Calculated properties

compound & space group & system & functional & remark & result \\
\hline
stack of monoclinic ZrO2(010) between TiN(001) electrodes & - & interface (1) & LAK & one small model of the interface; the same calculation in HSE06 failed its lab check on electron barriers & hole injection barrier from the electrode Fermi level into the oxide valence band 3.90 eV \\
Mo(110) with one threefold-site O atom per two top-layer Mo atoms (2×1 periodicity) & - & C atom (bonded to 2 H, C and Al, and to Mo of the surface) of intact adsorbed AlEt3, surface coverage 0.89 nm⁻² & r2SCAN+rVV10 & at best metastable, as a reacted form is lower & d$_{min}$(C–H) 1.10 Å; C-H bond length (max) 1.14 Å; d(C–C) 1.53 Å; length of the C–Al bond 2.06 Å; C(adsorbate)-Mo(surface) bond distance 2.57 Å; height relative to the topmost heavy atom of the surface before adsorption 1.5 Å \\
gas-phase reaction MoF2 → MoF + F & - & - & a collision-limit estimate on ωB97M(2)//PBE0-D3(BJ) & not checked against measurements & log₁₀ of the upper-bound high-pressure-limit rate coefficient in s⁻¹ at 200 °C -40.7; log₁₀ of the upper-bound high-pressure-limit rate coefficient in s⁻¹ at 300 °C -30.9; log₁₀ of the upper-bound high-pressure-limit rate coefficient in s⁻¹ at 400 °C -23.9 \\
gas-phase dissociation WEtCl5⁺ (rearranged) → WCl5⁺ + C2H5 & - & - & ωB97M-V//ωB97X-D3(BJ) & not checked against measurements & reaction energy for dissociation at 0 K 2.50 eV \\
Cl-transfer step from adsorbed BHCl to the Ni(111) surface, BHCl* → BH* + Cl* & - & - & rev-vdW-DF2 & not checked against measurements & ΔE of reaction with adsorbates at infinite separation -0.30 eV \\
gaseous GeCl3(dmp) & - & name: trichloro(3-dimethylaminopropyl)germane & ωB97M-V//ωB97X-D3(BJ) & - & Cl 3p component of the MO hosting the attached electron after geometry relaxation of the anion 37 %; Ge 4s component of the MO hosting the attached electron after geometry relaxation of the anion 25 %; Ge 4p component of the MO hosting the attached electron after geometry relaxation of the anion 22 %; C 2p component of the MO hosting the attached electron after geometry relaxation of the anion 5 %; root-mean-square (RMS) radius of the orbital occupied by the extra electron in the geometry-optimized anion 2.3 Å \\
bare C54-TiSi2(001) & - & surface Ti atom (bonded to 7 Si, and to O of the adsorbate; level with the adsorbate-free surface's top heavy atom) beside reacted O3 (split into 3 × O (on Si and Ti)), coverage 0.64 per nm² & r2SCAN on r2SCAN+rVV10 geometries & the thin slab distorts; the surface is metastable, as it has a lower form; other products may be lower & initial-state Bader charge of Ti (no core hole) 1.46 e; q$_{Bader}$(Ti) with the core hole (hole charge included) 1.07 e \\
Hf$_{0.5}$Zr$_{0.5}$O$_{2}$ (Pca2₁) doped with Ti at 6.25% of the cation sublattice & - & film orientation (111), biaxial strain -1%, alloy model: one Hf$_{15}$Zr$_{15}$Ti$_{2}$O$_{64}$ SQS, domain state: single, tensor axes: 1 = long axis, 3 = P direction from the fluorite reference & r2SCAN+rVV10 & not checked against measurements & effective thin-film piezoelectric coefficient d$_{33}$,f (substrate-clamped, along the surface normal) -2.24 pm/V \\
amorphous In-Ga-Zn-O (In:Ga:Zn = 2:1:3) & - & O atom (neighbours Ga at 1.86 Å (which has 3 O), Ga at 1.88 Å (4 O), In at 2.13 Å (5 O), In at 2.49 Å (5 O); 3.24 Å from the defect) at an O vacancy holding one H (charge 0; as H on metal; the missing O was bonded to 1 In and 3 Zn; nearest metals Zn at 1.9 Å, Zn at 2.2 Å, In at 2.2 Å, Zn at 2.4 Å and Zn at 3.2 Å) & DFT (r2SCAN) & a learned potential made the glass; it may ionize in a larger cell; this form is never the stable one in HSE06 & l = 0 component of the spin population in the atom's PAW augmentation sphere 0.008 electrons; p-projected spin density integrated over the atomic PAW sphere 0.041 electrons \\
a-InGaZnO$_{4}$ model prepared by cooling at 270 K/ps & - & Ga atom (bonded to 4 O; 3.45 Å from the defect) at interstitial H (charge -1; as a hydroxyl; nearest metals Zn at 2.4 Å, Zn at 2.4 Å, In at 2.5 Å, Ga at 2.6 Å and In at 2.6 Å) & DFT (r2SCAN) & such values missed their lab check; a learned potential made the glass; metals trap two of the electrons, and in HSE06 such forms are almost never as stable as charge +1 & ⁷¹Ga quadrupolar coupling constant C_Q 13.0 MHz; EFG tensor asymmetry 0.56 \\
SiF$_{3}$I on the Ni/Si-terminated NiSi(010) surface (b < a < c setting) & - & - & rev-vdW-DF2 & - & minimum bond length from adsorbed-species iodine to surface nickel 2.83 Å; d(F–Si) in the adsorbate 1.58 Å; d(Si–I) in the adsorbate 2.44 Å \\
non-crystalline Ga-Zn oxide of metal composition Ga:Zn = 2:1 & - & O vacancy (charge +1; the missing O was bonded to 2 Ga and 1 Zn; nearest metals Zn at 1.6 Å, Ga at 1.7 Å, Ga at 3.1 Å, Ga at 3.3 Å and Ga at 3.3 Å) & HSE06 on r2SCAN geometries & not checked against measurements; a learned potential made the glass; this form is never the stable one in HSE06 & standard deviation of the full EPR spectrum due to In, Ga and H hyperfine splittings 55.7 mT; rms EPR linewidth ΔB$_{rms}$ (whole pattern, In, Ga and H hyperfine structure, top-contributing nucleus left out) 5.2 mT; effective fraction of the ~170-atom cell over which the spin is delocalised (participation ratio) 0.037 \\
substitutional Mg on the W site in freestanding 2H-WS$_{2}$ monolayer & - & - & hybrid DFT (HSE06) & a lower bound, as the guest's own compounds aren't counted; not checked against measurements & neutral-state formation energy at W-rich chemical potentials, with hexagonal close-packed magnesium as the Mg source 3.74 eV; neutral-state formation energy at S-rich chemical potentials, with hexagonal close-packed magnesium as the Mg source 1.00 eV \\
SiO$_{2}$(101) surface in the α-cristobalite phase with a silanol number of 4.9 OH/nm² (single silanols) & - & etch step (*O)3Si(CH3) + H(g) → (*O)3Si(CH2•) + H2(g) (H• taking H), in-plane cell area of 1.63 nm² & transition-state theory on r2SCAN+rVV10 & this method missed its lab check on barriers; semilocal DFT tends to lower or remove radicals' barriers & log10(r/s⁻¹) for barrier crossing per vacant site from the gas at 1 Torr and 25 °C 3.1; log10(r/s⁻¹) for barrier crossing per vacant site from the gas at 1 Torr and 250 °C 4.0; log10(r/s⁻¹) for barrier crossing per vacant site from the gas at 1 Torr and 600 °C 4.6 \\
SiH$_{3}$SiHSiH$_{3}$* → SiH$_{3}$SiH* + SiH$_{3}$* step on the Ni-terminated (100) facet of δ-Ni$_{2}$Si, indexed with b < a < c & - & - & harmonic transition-state theory on RPBE//rev-vdW-DF2 & the barrier may be too low, as DFT didn't follow the whole path; only an estimate, as no saddle converged & log₁₀(k_−1/s⁻¹), reverse step, per site with θ = 1 for each reacting adsorbate, T = 300 °C 5.2 \\
ScAl & Pm-3m & Cl trapped at a vacancy of Sc, Cl next to 1 Al and 4 Sc, one Al atom moved from its own site to a site of Sc, including the vacancy's formation, Cl taken from Cl2 gas, removed Sc referred to the pure element & DFT (r2SCAN) & not checked against measurements & solution energy without ZPE correction 1.02 eV; ZPE-corrected solution energy 1.05 eV \\
the reaction Al(N(CH3)2)2(CH3O)* → Al(N(CH3)2)(CH3O)* + N(CH3)2* on Al-terminated Al3Ta(110) & - & - & harmonic transition-state theory on r2SCAN+rVV10//rev-vdW-DF2 & the same calculation in rev-vdW-DF2 missed its lab check on barriers & decadic logarithm of the forward rate coefficient in s⁻¹ at 200 °C 3.9; decadic logarithm of the forward rate coefficient in s⁻¹ at 300 °C 5.7; decadic logarithm of the forward rate coefficient in s⁻¹ at 400 °C 7.0; log₁₀(k_−1/s⁻¹), reverse step, per site with θ = 1 for each reacting adsorbate, T = 300 °C 10.0; log10 of the reaction probability per gas-surface collision at 300 °C 0.0 \\
gas-phase dissociative electron attachment e⁻ + HfMeCl3 → HfMeCl2⁻ + Cl & - & - & r2SCAN-D4//ωB97X-D3(BJ) & not checked against measurements & E$_{th}$ (thermochemical, 0 K) 4.58 eV \\
Ni$_{2}$GeP & Pbcm, #57 & r2SCAN-relaxed structure, c < b < a & LAK & - & ballistic-limit conductance per cross-sectional area, current crossing the (111) plane 0.716 ×10¹⁵ S/m² \\
interstitial O in a stack of monoclinic HfO$_{2}$(010) sandwiched between Mo(110) electrodes & - & interface 1, 1.5 Å from the electrode's surface plane, 9.4×10¹³ /cm² & hybrid DFT (HSE06) & one site in one model; not checked against measurements & defect formation energy, E$_{F}$ set by the metal electrode, μ from the total energy of the O$_{2}$ molecule -4.41 eV \\
MgCl2(10-14) & - & ligand transfer Cl* + H(Me2amd) → Me2amd* + HCl (Me2amd = N,N'-dimethylacetamidinate), which hands Me2amd to a top Mg atom (originally bonded to 5 Cl), 1.56 nm² cell & HSE06-D3(BJ)//r2SCAN+rVV10 & r2SCAN+rVV10 missed its lab check on barriers; a lower path may exist; the product has a lower form; the saddle may be that of another motion & overall activation energy with desorption included, taken as the largest climb from any state to a later one 2.47 eV \\
single water molecule incorporated molecularly or as two hydroxyl groups in amorphous indium gallium zinc oxide (In:Ga:Zn = 4:1:1) & - & at a site beside a void where it rests at charge 0 as two hydroxyls, with O bonded to In at 2.06 Å, In at 2.18 Å, and O bonded to Zn at 1.98 Å, In at 2.10 Å & HISS & a learned potential made the glass; not checked against measurements, and a related check on crystals missed; one site in one model; includes a lasting rearrangement of the glass & energy of the dissociated state (two OH groups) relative to the molecular state -1.43 eV \\
wet-etch step in which aqueous H$_{2}$F$_{3}$⁻ breaks the Si-O bond of the SiO$_{2}$ cluster model SiF$_{3}$-OSi(OH)$_{3}$ & - & explicit solvation by 3 further H2O, 1 mol dm⁻³ etchant, by an associative mechanism & ωB97M-V/SMD//B3LYP-D4 & this method missed its lab check & relative Gibbs energy of the pre-reactive complex (25 °C, separated reactants as zero) 2.7 kJ mol⁻¹; ΔG‡(TS1) vs. separated reactants (Si–F formation, 25 °C) 11.0 kJ mol⁻¹; free-energy difference at 25 °C (first intermediate, an adduct, minus separated reactants) -24.7 kJ mol⁻¹; Gibbs energy change from the separated reactants to transition state 2 (formation of the Si–F bond accompanied by hydrogen transfer) at 25 °C -8.0 kJ mol⁻¹; ΔG(separated reactants → adduct Int2) at 25 °C -29.1 kJ mol⁻¹; relative free energy ΔG of the adduct INT3 at 25 °C with the separated reactants as reference -38.8 kJ mol⁻¹ \\
Ru(0001), with a quarter layer of O in hcp hollows (2×2) & - & surface Ru atom (bonded to 9 Ru, and to I and Ti of the adsorbate; 1.1 Å below the adsorbate-free surface's top heavy atom; one of 2 alike) beside intact adsorbed TiI4, coverage 0.99 per nm² & RPBE ΔSCF on r2SCAN+rVV10 geometries & its lab check passed, but had no case like this; partly dissociated, with a bond stretched by over 18%; at best metastable, as a reacted form is lower; a bond of the surface opens & Ru 3d5/2 binding energy (referenced to the Fermi level, calibrated to one measured line) 279.76 eV; Ru 3d5/2 chemical shift referenced to the substrate's own Ru 3d5/2 line -0.24 eV \\